Cu in No. 225, osmium replacing copper at the intrinsic stacking fault on the (111) plane | RPBE on r2SCAN geometries (remark: not checked against measurements) | segregation energy at the site closest to the fault plane (negative = bound) 0.044 eV | E_seg at the most stable site near the fault, negative for binding -0.011 eV
amorphous Ta2O5 with 4.7 OH per nm², reaction O-H* + Ru(tmm)(CO)3 → O-Ru(CO)3(tmm·H)* (Ru(tmm)(CO)3 = tricarbonyl(trimethylenemethane)ruthenium) at a full inhibitor layer of ethanol (bound by EtOH + OH* → C2H5O* + H2O; 4.7 per nm²), less one molecule per cell,, 1.27 nm² cell, gas at 10 Pa | transition-state theory on HSE06-D3(BJ)//r2SCAN+rVV10 (remark: not checked against measurements; one patch of a glass that a learned potential made; the product can fall back, so it assumes a further step that takes 1 s; the slab has a lower form; with estimated vibrations) | log10 of the net rate per site in s⁻¹ at 150 °C, for this reaction in the absence of competing ones -9.3 | log10 of the net rate per site in s⁻¹ at 250 °C, for this reaction in the absence of competing ones -8.4 | log10 of the net rate per site in s⁻¹ at 350 °C, for this reaction in the absence of competing ones -9.2
indium gallium zinc oxide InGaZnO4 in No. 10, Zn-on-In antisite (Zn_In), Ga and Zn ordered in rows, charge +1, spin 1, on the In site with 6 O at a mean 2.19 Å, about Cs symmetry, nucleus: In with 6 O at 2.14 to 2.22 Å, 2.19 Å from the atom with the most spin, mean of 2 alike | HSE (remark: the isotropic part lacks core polarization) | principal ¹¹⁵In hyperfine coupling constant of smallest magnitude -111 MHz | A(¹¹⁵In) principal value (second largest in magnitude) -112 MHz | ¹¹⁵In HFC tensor principal value of greatest magnitude -118 MHz
ZB InAs, Sb at the In position (Sb_In), net charge +2 per defect, number density 1 x 10^20/cm^3, scattering by free charge carriers excluded | r2SCAN + T-matrix and Boltzmann transport (remark: this method missed its lab check on dopants that give free carriers; the host's gap nearly or wholly closes in this functional) | lattice thermal conductivity at 300 K with defect scattering from the mass difference only 24.1 W/(m·K)
gas-phase dissociation GeMe3Br → GeMe2Br + CH3 | B2GP-PLYP-D3(BJ)//ωB97X-D3(BJ) (remark: not checked against measurements) | bond dissociation energy at 0 K 3.34 eV
the gas-phase abstraction SiH3I + H → SiH3 + HI | r2SCAN-D4//ωB97X-D3(BJ) | ΔH_r(T = 298 K) 5.2 kJ mol⁻¹
Lu-doped monoclinic ZrO2 (P21/c) with Lu on 6.25% of cation sites and charge-compensating vacancies on 1.56% of O sites, fully relaxed, single Zr30Lu2O63 SQS | r²SCAN (remark: not checked against measurements) | pseudocubic lattice parameter, shortest axis 5.169 Å | intermediate pseudocubic lattice constant 5.232 Å | largest pseudocubic lattice parameter 5.337 Å
gas-phase dissociative ionization e⁻ + ZnEt2(NCMe) → ZnEt(NCMe)⁺ + C2H5 + 2 e⁻, NCMe: acetonitrile | PBE0-D3(BJ)//ωB97X-D3(BJ) (remark: not checked against measurements) | thermodynamic threshold (T = 0 K) 7.48 eV
F atom transfer from adsorbed SiF2 to the Si-terminated Mo5Si3(110) surface, leaving SiF* | rev-vdW-DF2 (remark: this method missed its lab check) | intrinsic activation energy of the surface step, from the adsorbed reactant 0.93 eV | apparent activation energy relative to the gas-phase reactant -1.29 eV
gaseous ReS2⁻, triplet, anion of: rhenium disulfide | PBE0-D3(BJ)//ωB97X-D3(BJ) (remark: the singlet is spin-contaminated, so the true gap is probably about twice this) | triplet-to-singlet electronic energy change 0.28 eV
gas-phase reaction Mg(NEt2)2 + NH3 → Mg(NH2)(NEt2) + HNEt2 | transition-state theory on PBE0-D3(BJ) (remark: not checked against measurements; the saddle lies below the separated products; the reactants first form a complex; the barrier from the reactants' complex may be much higher; at the collision or kT/h limit) | log10 of the pseudo-first-order rate constant in s⁻¹ at 100 Pa of co-reactant and 200 °C 7.0
polar orthorhombic (Pca21) HfO2 with Lu on 6.25% of the cation sites and Nb on 6.25% of the cation sites, cell relaxed to zero stress, single Hf28Lu2Nb2O64 SQS, all units switched together through Pbcm, oxygen penetrating the cation planes | HSE06 on r2SCAN+rVV10 geometries (remark: not checked against measurements) | polarization switching barrier 188.3 meV per formula unit
a free-standing (101) film of 8 cation layers cut from polar orthorhombic (Pca21) ZrO2, polar axis c, with 3 H2O taken up on each face and 1 × (H⁺ taken off on the positive face and H⁺ added on the negative face) per 37 Å² cell | r2SCAN+rVV10 (remark: the same calculation in HSE06 missed its lab check; sensitive to the arrangement of H; the k-mesh can miss a band edge) | ionisation energy I from bulk E_v at the surface with positive bound charge 5.47 eV | ionisation energy from the bulk band edge (polarisation's negative face) 5.72 eV
sinoite (Si2N2O), diffusion of interstitial Ga, path: the lowest for long-range travel along one line, charge +1 | HSE (remark: not checked against measurements) | activation energy for migration 0.59 eV | migration volume (positive if pressure raises the barrier) 1.3 Å3 | ∂E_m/∂ε_biax in the (001) plane, tensile strain positive -29 meV/% | strain derivative of the migration barrier for uniaxial stress along [100] (tensile strain positive) 18 meV/%
the gas-phase reaction HfCpBr3 → HfCpBr2 + Br | a collision-limit estimate on CCSD(T)//PBE0-D3(BJ) (remark: not checked against measurements) | log₁₀ of the upper-bound high-pressure-limit rate coefficient in s⁻¹ at 200 °C -29.7 | log₁₀ of the upper-bound high-pressure-limit rate coefficient in s⁻¹ at 300 °C -21.6 | log₁₀ of the upper-bound high-pressure-limit rate coefficient in s⁻¹ at 400 °C -15.9
polar orthorhombic (space group No. 29) HfO2 co-substituted with La (6.25% of cation sites) and Si (3.12% of cation sites) plus compensating O-site vacancies (1.56% of O sites), 0 GPa, Hf29La2SiO63 quasirandom supercell, single configuration, single domain, 1-axis on the long axis, 3-axis on the polarization vector as defined from cubic fluorite | r²SCAN (remark: not checked against measurements; a more distorted form of the stress-free polar phase is lower) | C44 83 GPa | C55 69 GPa | C66 106 GPa